Calculated properties

With MACE-MPA-0 (machine-learned potential), we obtain for Ta₃Cr₂Mo₄ in P3̄m1, No. 164 a Hill shear modulus of 84.09 GPa, a Hill-averaged Young's modulus of 229.2 GPa, a c11 of 382.8 GPa, a c12 of 206.1 GPa, a c13 of 241.2 GPa and a c33 of 366.8 GPa. Calculations on Pt₃Ni₅ in P4/mmm, No. 123 with EAM (force field) yield a Hill shear modulus of 57.48 GPa, a Hill-averaged Young's modulus of 157.0 GPa, a c11 of 287.9 GPa, a c12 of 139.4 GPa, a c13 of 176.2 GPa and a c33 of 208.0 GPa. Calculations on CaIrRhO₆ in P3̄1m, No. 162 with SevenNet-l3i5 (machine-learned potential) yield a Hill shear modulus of 33.17 GPa, a Hill-averaged Young's modulus of 87.86 GPa, a c11 of 166.0 GPa, a c12 of 89.09 GPa, a c13 of 56.00 GPa and a c33 of 84.00 GPa. Calculations on Sc₅HfMn₄ in P4/mmm, No. 123 with PET-OMat-S (machine-learned potential) (remark: doubtful: it relaxed to a cell whose proportions differ from the given one's by over 8%) yield a Hill shear modulus of 29.28 GPa, a Hill-averaged Young's modulus of 71.30 GPa, a c11 of 82.22 GPa, a c12 of 21.52 GPa, a c13 of 35.68 GPa and a c33 of 42.46 GPa.